Simulation summary

With PBEsol on HSE06 geometries, we obtain for Al at the Hf position neighboring Y at the Hf position in HfO2 (hafnium dioxide) in Pca21, No. 29 (charge -1, spin 1/2, about C1 symmetry, nucleus: O with 1 Al at 1.90 Å, 1 Hf at 2.29 Å and 1 Y at 2.56 Å, with the most spin) (remark: this charge is never the stable one; the electron may be partly the host's own) a ¹⁷O isotropic hyperfine coupling constant of -31.0 MHz, a uniaxial hyperfine constant b of the oxygen-17 nucleus (A∥ = a + 2b) of -85.7 MHz, a nuclear quadrupole coupling constant of ¹⁷O of -8.38 MHz and a net spin within the atom's Voronoi cell of 0.568 electrons.